| Crystal | Symmetry | Case | Functional | Remark | Result |
|---|---|---|---|---|---|
| 4H-silicon carbide | - | F interstitial paired with a F interstitial (F_i–F_i), 4H polytype, charge 0, C1 symmetry, atom: the defect's F nearest to Si, with 3 Si and 1 F as neighbours | r²SCAN | - | on-site force constant (stiffest axis, with all other atoms held) 19.2 eV/Å²; on-site force constant (middle axis, with all other atoms held) 13.7 eV/Å²; on-site force constant (softest axis, with all other atoms held) 11.0 eV/Å² |
| alpha-quartz silica | P3_221 | Sn-on-Si substitution paired with a C-on-O substitution (SnSi–CO), charge -1, C1 symmetry, atom: the defect's C, with 1 Si and 1 Sn as neighbours | r²SCAN | - | on-site force constant (stiffest axis, with all other atoms held) 32.5 eV/Å²; on-site force constant (middle axis, with all other atoms held) 13.3 eV/Å²; on-site force constant (softest axis, with all other atoms held) 3.26 eV/Å² |
| silicon-I | - | O interstitial paired with a substitutional N atom (O_i–N_Si), charge -1, C1 symmetry, atom: the defect's O, with 2 Si as neighbours | r²SCAN | - | on-site force constant (stiffest axis, with all other atoms held) 55.4 eV/Å²; on-site force constant (middle axis, with all other atoms held) 5.44 eV/Å²; on-site force constant (softest axis, with all other atoms held) 2.13 eV/Å² |
| wurtzite GaN | P63mc | O on N's site next to interstitial H, charge 0, Cs symmetry, atom: the defect's H, with 3 Ga as neighbours | r²SCAN | - | on-site force constant (stiffest axis, with all other atoms held) 11.8 eV/Å²; on-site force constant (middle axis, with all other atoms held) 5.90 eV/Å²; on-site force constant (softest axis, with all other atoms held) 4.41 eV/Å²; harmonic zero-point energy with H less that with D 74 meV |
| β-Si3N4 | P63/m | B on Si's site next to C on Si's site, charge +1, Cs symmetry, atom: the defect's B, with 4 N as neighbours | r²SCAN | further local modes may be missing | on-site force constant (stiffest axis, with all other atoms held) 22.7 eV/Å²; on-site force constant (middle axis, with all other atoms held) 22.3 eV/Å²; on-site force constant (softest axis, with all other atoms held) 15.9 eV/Å² |
| zinc-blende GaAs | F-43m | interstitial H, charge +1, C3v symmetry, atom: the defect's H, with 1 As and 1 Ga as neighbours | r²SCAN | - | on-site force constant (stiffest axis, with all other atoms held) 16.3 eV/Å²; on-site force constant (middle axis, with all other atoms held) 0.44 eV/Å²; on-site force constant (softest axis, with all other atoms held) 0.44 eV/Å²; harmonic zero-point energy with H less that with D 50 meV |
| hafnon (hafnium silicate) | - | Si-on-Hf antisite defect (SiHf), charge 0, Cs symmetry, atom: the defect's Si, with 5 O and 1 Si as neighbours | r²SCAN | the structure may be metastable in r2SCAN | on-site force constant (stiffest axis, with all other atoms held) 25.7 eV/Å²; on-site force constant (middle axis, with all other atoms held) 23.0 eV/Å²; on-site force constant (softest axis, with all other atoms held) 16.7 eV/Å² |
| 2H-MoS2 | P63/mmc | interstitial H next to interstitial H, 2H polytype, at the measured lattice, charge 0, Ci symmetry, atom: the other of the defect's two H, with 1 H as neighbours | r²SCAN | - | on-site force constant (stiffest axis, with all other atoms held) 31.9 eV/Å²; on-site force constant (middle axis, with all other atoms held) 1.26 eV/Å²; on-site force constant (softest axis, with all other atoms held) 0.73 eV/Å²; harmonic zero-point energy with H less that with D 57 meV |
| monoclinic hafnium oxide | - | Si-on-Hf substitution paired with a Si-on-Hf substitution (SiHf–SiHf), charge -2, C1 symmetry, atom: the defect's Si with the longer distance to its nearest O, with 3 O as neighbours | r²SCAN | - | on-site force constant (stiffest axis, with all other atoms held) 21.1 eV/Å²; on-site force constant (middle axis, with all other atoms held) 16.8 eV/Å²; on-site force constant (softest axis, with all other atoms held) 14.6 eV/Å² |
| beta-gallium oxide | C2/m | H interstitial paired with a Ca-on-Ga substitution (H_i–Ca_Ga), charge 0, at a 6-fold site of Ga, C1 symmetry, atom: the defect's H, with 1 O as neighbours | r²SCAN | - | on-site force constant (stiffest axis, with all other atoms held) 29.9 eV/Å²; on-site force constant (middle axis, with all other atoms held) 6.21 eV/Å²; on-site force constant (softest axis, with all other atoms held) 3.09 eV/Å²; harmonic zero-point energy with H less that with D 89 meV |
| Si2N2O | Cmc21 | O on N's site next to interstitial H, charge 0, C1 symmetry, atom: the defect's H, with 1 Si as neighbours | r²SCAN | - | on-site force constant (stiffest axis, with all other atoms held) 20.1 eV/Å²; on-site force constant (middle axis, with all other atoms held) 4.04 eV/Å²; on-site force constant (softest axis, with all other atoms held) 2.46 eV/Å²; harmonic zero-point energy with H less that with D 75 meV |
| bixbyite indium oxide | Ia-3 | Si-on-In substitution paired with a N-on-O substitution (SiIn–NO), charge +3, C1 symmetry, atom: the defect's N, with 1 O and 1 Si as neighbours | r²SCAN | - | on-site force constant (stiffest axis, with all other atoms held) 35.2 eV/Å²; on-site force constant (middle axis, with all other atoms held) 19.5 eV/Å²; on-site force constant (softest axis, with all other atoms held) 3.68 eV/Å² |
| cuprous oxide | Pn-3m | H interstitial paired with a Na-on-Cu substitution (H_i–Na_Cu), charge 0, C1 but nearly Cs symmetry, atom: the defect's H, with 3 Cu and 1 Na as neighbours | r²SCAN | - | on-site force constant (stiffest axis, with all other atoms held) 4.98 eV/Å²; on-site force constant (middle axis, with all other atoms held) 2.40 eV/Å²; on-site force constant (softest axis, with all other atoms held) 2.05 eV/Å²; harmonic zero-point energy with H less that with D 49 meV |
| argutite (germanium dioxide) | - | H interstitial (H_i), charge +1, Cs symmetry, atom: the defect's H, with 1 O as neighbours | r²SCAN | - | on-site force constant (stiffest axis, with all other atoms held) 37.8 eV/Å²; on-site force constant (middle axis, with all other atoms held) 5.80 eV/Å²; on-site force constant (softest axis, with all other atoms held) 3.04 eV/Å²; harmonic zero-point energy with H less that with D 95 meV |
| wurtzite AlN | P63mc | Ge on Al's site next to O on N's site, charge -2, Cs symmetry, atom: the defect's O, with 3 Al as neighbours | r²SCAN | - | on-site force constant (stiffest axis, with all other atoms held) 25.0 eV/Å²; on-site force constant (middle axis, with all other atoms held) 23.4 eV/Å²; on-site force constant (softest axis, with all other atoms held) 7.51 eV/Å² |
| sapphire (alumina) | - | O self-interstitial paired with a C-on-Al substitution (O_i–C_Al), charge -1, C1 symmetry, atom: the defect's C, with 3 O as neighbours | r²SCAN | - | on-site force constant (stiffest axis, with all other atoms held) 114.6 eV/Å²; on-site force constant (middle axis, with all other atoms held) 43.9 eV/Å²; on-site force constant (softest axis, with all other atoms held) 19.7 eV/Å² |